Calculated properties

When V_O in c-In2O3 (charge +1, spin 1/2, about C1 symmetry, nucleus: In with 6 O at 2.12 to 2.23 Å, 6.75 Å from the atom with the most spin) is calculated with PBEsol on HSE06 geometries (remark: probably depends on the cell's size), the ¹¹⁵In nuclear quadrupole coupling constant is -107 MHz and the atomic spin population (Voronoi partitioning) is 0.007 electrons.
We ran HSE06 on the O_i–Al_Ga complex in ZnGaInO4 [No. 10] (Ga and Zn ordered in rows, charge +1, spin 1/2, about Cs symmetry, nucleus: In with 6 O at 2.13 to 2.36 Å, 2.36 Å from the atom with the most spin) and found that its ¹¹⁵In nuclear quadrupole coupling constant is 214 MHz, its nuclear quadrupole coupling asymmetry η is 0.35, its atomic spin population (Voronoi partitioning) is -0.001 electrons, its s-orbital spin population in the atom's PAW sphere is -0.001 electrons and its PAW-sphere p spin population of the atom is -0.002 electrons.